Computed values

K2CaYbBi2 in P-4m2 / r2SCAN+rVV10 / first-neighbor distance r(Ca–Bi): 3.19 Å / first-neighbor distance r(Yb–Bi): 3.19 Å / first-neighbor distance r(K–Bi): 3.57 Å